First-principles data

With DFT (r2SCAN), we obtain for Fe3Co4Ge2 [P-3m1] a calculated band gap of 0.00 eV.
Calculations on MoSi2-type Au2Al (uniaxial strain ∥ [110]: -0.8%) with OFR2 yield a calculated band gap of 0.00 eV. When unstrained Au2Al (phase not stated) is measured, the band gap is 0 eV (metallic, no gap).
Calculations on AlZn3 [No. 166] (biaxially strained by -3% in the (0001) plane) with hybrid DFT (HSE06) (remark: doubtful: it relaxed to a cell whose proportions differ from the given one's by over 8%) yield a calculated band gap of 0.00 eV.
Calculations on WSCl4 (tungsten thiotetrachloride) [No. 2] (under an applied pressure of 0.5 GPa) with HISS yield a calculated band gap of 3.17 eV.
With DFT (r2SCAN), we obtain for KLiHgS2 [No. 119] a calculated band gap of 1.44 eV.
Calculations on V3Ag [Cmmm] with HSE12s (remark: doubtful: it relaxed to a cell whose proportions differ from the given one's by over 8%) yield a calculated band gap of 0.00 eV.
Calculations on Cs2ZrF6 (cesium hexafluorozirconate) [No. 164] (in the unit cell of Cs2TiF6) with hybrid DFT (HSE06) yield a calculated band gap of 9.14 eV.
Calculations on rhombohedral BFO (biaxially strained by -3% in the (0001) plane) with PBEsol+DMFT yield a calculated band gap of 2.83 eV.
Calculations on Li2Mg2SbBi [P4mm] with WC yield a calculated band gap of 0.54 eV.
With WC, we obtain for Na2BaS2 [No. 139] a calculated band gap of 2.19 eV.
Calculations on Ag2Al2SeS3 [No. 5] with optB88-vdW+U yield a calculated band gap of 1.73 eV.
With HISS, we obtain for Ti2VSi3 [Amm2] (at 4 GPa) a calculated band gap of 0.00 eV.